Simulation summary

Crystal & Functional & Remark & Migration barrier of the Ag vacancy (along [1-10]) [eV] & Migration barrier of the Ag vacancy (along [33-2]) [eV] & Migration barrier of the Ag self-interstitial (along [1-10]) [eV] \\
\hline
Ag self-diffusion along the Σ11 (113)[1-10] symmetric tilt grain boundary in fcc Ag & DFT-r2SCAN & this method missed its lab check & 0.19 & 0.56 & 0.35 \\